According to HSE06 hybrid DFT, the copper interstitial in cubic Al8SbAs7 (space group #216) (ordered alloy) (remark: a lower state may be missing; this method missed its lab check) has a most positive stable charge state of 1 e and a lower end of the stable charge-state range of 0.00 e. At the DD-RSH-CAM level, Cl on Se's site in rock-salt PbSe (space group Fm-3m) (remark: a further charge may be stable; this method missed its lab check) shows a most positive stable charge state of 1 e and a lower end of the stable charge-state range of 0.00 e. At the r2SCAN with HSE06 band edges level, the silver interstitial in rhombohedral LaAlO3 (remark: a further charge may be stable; a lower state may be missing) shows a most positive stable charge state of 3 e. According to r2SCAN+rVV10 with HSE06 band edges, the chromium interstitial in gamma-InSe (space group #160) (remark: a lower state may be missing; a charge may not be stable; a further charge may be stable) has a most positive stable charge state of 2 e. At the dielectric-dependent range-separated hybrid r2SCAN level, Hf atom adsorbed on the surface of a freestanding 1T-HfS2 monolayer (remark: a further charge may be stable) shows a maximum stable charge state of 2 e and a lowest accessible stable charge state q of -2 e. At the HSE06 hybrid DFT level, a chromium-on-bismuth substitution in Aurivillius-phase SrBi2Ta2O9 (space group #36) (remark: a further charge may be stable; this method missed its lab check) shows a most positive stable charge state of 3 e and a lower end of the stable charge-state range of -1 e. At the r2SCAN with HSE06 band edges level, a bismuth-on-barium substitution in rhombohedral BaTiO3 (space group #160) (remark: a further charge may be stable) shows a most positive stable charge state of 1 e and a lower end of the stable charge-state range of 0.00 e. At the HSE06 hybrid DFT level, a potassium-on-cadmium substitution in zincblende CdTe (space group #216) (remark: a lower state may be missing; a further charge may be stable; not checked against measurements) shows a most positive stable charge state of 1 e and a lower end of the stable charge-state range of -1 e.